Calculated properties

r2SCAN meta-GGA predicts that double perovskite Ba2YSbO6 has an electron density-of-states effective mass of 0.43 mₑ, a DOS effective mass md* for holes of 7.19 mₑ, a smallest vertical gap to the next band up among states near the conduction band edge of 0.48 eV, a m*e along the lightest axis of 0.44 mₑ, a maximum directional electron effective mass of 0.44 mₑ and a splitting between the spin-up and spin-down conduction band minima of 0.00 eV. r²SCAN+rVV10 predicts that ordered Ga1.75Al0.25O3 (P-1) has an electron density-of-states effective mass of 0.28 mₑ, a DOS effective mass md* for holes of 6.07 mₑ, a smallest vertical gap to the next band up among states near the conduction band edge of 2.89 eV, a m*e along the lightest axis of 0.28 mₑ, a maximum directional electron effective mass of 0.30 mₑ and a splitting between the spin-up and spin-down conduction band minima of 0.00 eV. r²SCAN+rVV10 gives wadeite-type K2TiSi3O9 an electron density-of-states effective mass of 14.93 mₑ, a DOS effective mass md* for holes of 8.52 mₑ, a smallest vertical gap to the next band up among states near the conduction band edge of 0.00 eV, a m*e along the lightest axis of 1.87 mₑ, a splitting between the spin-up and spin-down conduction band minima of 0.00 eV and an interband spacing to the next-higher band at the electron band edge of 0.04 eV. r²SCAN+rVV10 gives TlCr3S5 (C2/m) an electron density-of-states effective mass of 3.00 mₑ, a DOS effective mass md* for holes of 0.82 mₑ, a smallest vertical gap to the next band up among states near the conduction band edge of 0.09 eV, a m*e along the lightest axis of 1.39 mₑ, a maximum directional electron effective mass of 5.67 mₑ and a splitting between the spin-up and spin-down conduction band minima of 0.03 eV.